1. rock-salt barium oxide (space group No. 225): full matrix elements in PBEsol, on HSE06's bands μn computed using full matrix elements 42 cm²/Vs
2. PbCl2-type BaBrCl (space group Pnma): full matrix elements in PBEsol, on HSE06's bands μn computed using full matrix elements 8 cm²/Vs, hole mobility calculated with full matrix elements 1 cm²/Vs
3. Al1 As3 Ba3 (space group No. 64): full matrix elements in PBEsol, on HSE06's bands μn computed using full matrix elements 39 cm²/Vs
4. monoclinic Cu₂SiS₃ (space group No. 9): full matrix elements in PBEsol, on HSE06's bands μn computed using full matrix elements 560 cm²/Vs
5. wurtzite beryllium oxide (space group No. 186): full matrix elements in PBEsol, on HSE06's bands μn computed using full matrix elements 460 cm²/Vs
6. silver sulfide (space group No. 63): full matrix elements in PBEsol, on HSE06's bands μn computed using full matrix elements 110 cm²/Vs
7. LiBaP (space group P-6m2): full matrix elements in PBEsol, on HSE06's bands μn computed using full matrix elements 130 cm²/Vs
8. Na1 P1 Zn1 (space group No. 129): full matrix elements in PBEsol, on HSE06's bands μn computed using full matrix elements 150 cm²/Vs
9. Ba2 Cl1 P1 (space group No. 166): full matrix elements in PBEsol, on HSE06's bands μn computed using full matrix elements 33 cm²/Vs
10. Ge1 Li2 Te4 Tl2 (space group No. 42): full matrix elements in PBEsol, on HSE06's bands μn computed using full matrix elements 33 cm²/Vs
11. defect chalcopyrite cadmium gallium telluride: full matrix elements in PBEsol, on HSE06's bands (remark: not converged) μn computed using full matrix elements 940 cm²/Vs
12. KMgP (space group P4/nmm): full matrix elements in PBEsol, on HSE06's bands μn computed using full matrix elements 210 cm²/Vs
13. sodium orthoantimonate (space group No. 13): full matrix elements in PBEsol, on HSE06's bands μn computed using full matrix elements 62 cm²/Vs
14. CuPN2 (space group I-42d): full matrix elements in PBEsol, on HSE06's bands μn computed using full matrix elements 710 cm²/Vs
15. hexagonal lithium antimonide, carriers: electrons: full matrix elements in PBEsol, on HSE06's bands μn computed using full matrix elements 220 cm²/Vs
16. Cu1 P3 Si2 (space group No. 9): full matrix elements in PBEsol, on HSE06's bands μn computed using full matrix elements 450 cm²/Vs